Sr(NO3)2 [Pa-3], (110) surface, ending in half a plane of O over NO2 by r²SCAN → outer atoms move out from slab middle (O) 0.49 Å
monoclinic LaO4Ta, missing tantalum atom by r2SCAN with HSE06 band edges → transition level above valence band (0/-1) 1.74 eV, transition level below conduction band (0/-1) 3.29 eV, transition level above valence band (-1/-3) 2.11 eV, transition level below conduction band (-1/-3) 2.91 eV, transition level above valence band (-3/-5) 2.23 eV, transition level below conduction band (-3/-5) 2.79 eV
scheelite-type CaMoO4, missing oxygen atom, under the most favorable growth conditions for the defect by r2SCAN with HSE06 band edges (remark: further charges may be stable) → formation energy with Fermi level in mid gap 0.84 eV
HfSiO4 [I41/amd], vacancy of Hf next to interstitial H by PBE0 (remark: the host may rearrange around v_Hf–H_i(+1)) → transition level above valence band (+1/-1) 1.76 eV
ordered Ga0.5Al0.5P [I-42d], gallium antisite on the aluminum site, under the most favorable growth conditions for the defect by r2SCAN with HSE06 band edges → formation energy with Fermi level at valence band top (charge 0) 0.01 eV
Bi2NiO6Ti(11-20) [R3], 2 O termination above O, from the bulk band edges by r2SCAN+U → electron affinity 3.74 eV
OZn, titanium-on-zinc substitution by r2SCAN with HSE06 band edges (remark: further charges may be stable) → transition level above valence band (+2/+1) 2.40 eV, transition level below conduction band (+2/+1) 0.13 eV, transition level below conduction band (+1/0) 0.03 eV
Nb3S2 [I4/mmm] by r2SCAN+rVV10 → exfoliation energy 34.5 meV/Å², exfoliation energy 77 meV/atom, layer states at Fermi level 0.33 per eV per atom, layer work function 4.14 eV, layer thickness between outermost nuclei 5.26 Å